First-principles data

LiAgFeNi3O8 (R3m)
functional: PBE+U
total magnetic moment per atom: 0.4 μ_B/atom

Al<sub>4</sub>Ga<sub>4</sub>CoGd<sub>2</sub> (P4/mmm, tetragonal), +3.6% shear deformation between [110] and [001]
functional: GGA-PBE
total magnetic moment per atom: 1.3 μ_B/atom